DFT results

amorphous InGaZnO4 (cooled at 270 K/ps), H atom (neighbours Ga at 1.60 Å (which has 3 O); nearest O at 2.54 and 2.55 Å) at an O vacancy holding one H (charge +1; as H on metal; the missing O was bonded to 2 In and 2 Ga; nearest metals Ga at 1.9 Å, In at 2.2 Å, Ga at 2.6 Å, In at 2.8 Å and In at 3.5 Å)
functional: HSE06 on r2SCAN geometries
remark: such values missed their lab check, which had only other elements; a learned potential made the glass
²H C_Q: 0.066 MHz
electric field gradient asymmetry parameter: 0.13